gas-phase reaction AlH2Cp → AlHCp + H
functional: a collision-limit estimate on CCSD(T)//PBE0-D3(BJ) with Lindemann falloff
remark: not checked against measurements
upper-limit log10 k (k in s⁻¹) at 300 °C with 100 Pa of N2 as bath gas: -13.7

gas-phase reaction SiH4 → SiH3 + H
functional: a collision-limit estimate on r2SCAN-D4//PBE0-D3(BJ) with Lindemann falloff
remark: not checked against measurements
upper-limit log10 k (k in s⁻¹) at 300 °C with 100 Pa of N2 as bath gas: -19.8